r²SCAN predicts that CsSc8Te10 [Pmm2, no. 25] (non-spin-polarized) has a volume per atom of 31 Å³/atom.
B3LYP gives Pt7AuO15F [P31] a volume per atom of 10 Å³/atom.